Simulation summary

trigonal BaSi2 (P-3m1), neutral Ni interstitial, 54-atom cell, Si-rich / DFT-r2SCAN / formation energy 0.8 eV
NaScIn2Cl6 (R3), neutral In vacancy (site 1 of 2), relative to the pure elements, supercell of 30 atoms / DFT-r2SCAN / formation energy 1.6 eV
Sr6AgIn (C2/m), neutral interstitial H, relative to the pure elements, supercell of 32 atoms / DFT-PBEsol / formation energy -0.7 eV
PtNi5Al6 (P4/mmm), neutral Ni-on-Pt antisite defect, relative to the pure elements, supercell of 48 atoms / DFT (LDA) (remark: doubtful: it includes the strain energy of another functional's geometry) / formation energy 0.6 eV
RuRh2Pt (I-4m2), neutral Rh-on-Ru antisite defect, relative to the pure elements, supercell of 32 atoms / DFT-HSE06 (remark: doubtful: it includes the strain energy of another functional's geometry) / formation energy -0.2 eV
Mg3Cd5Se8 (Pm), neutral Se vacancy (site 2 of 6), 32-atom cell, from the pure elements / WC (remark: doubtful: it includes the strain energy of another functional's geometry) / formation energy 2.9 eV
Ba3Rh2BiO9 (P-3m1), neutral Ba vacancy (site 2 of 2), 30-atom cell, from the pure elements / r2SCAN+rVV10 / formation energy 8.4 eV
Hg7STe6 (I-4m2), neutral Hg-on-Te antisite (site 3 of 3), 28-atom cell, from the pure elements / SCAN+rVV10 (remark: doubtful: it includes the strain energy of another functional's geometry) / formation energy 1.6 eV
TiFe2Ga (Fm-3m), neutral Ga vacancy, 32-atom cell, from the pure elements / PET-OMat-S (machine-learned potential) / formation energy 3.9 eV
WMo2VS8 (P-6m2), neutral interstitial O, relative to the pure elements, supercell of 36 atoms / DFT-PBEsol (remark: doubtful: it includes the strain energy of another functional's geometry) / formation energy 1.0 eV
MgCdZn2O4 (I-42m), neutral Mg-on-Zn antisite defect, relative to the pure elements, supercell of 32 atoms / DFT-r2SCAN / formation energy -2.5 eV
Hf3PtS4Te4 (P2/m), neutral S interstitial, 24-atom cell, from the pure elements / PET-OMat-S (machine-learned potential) (remark: doubtful: it includes the strain energy of another functional's geometry) / formation energy -0.1 eV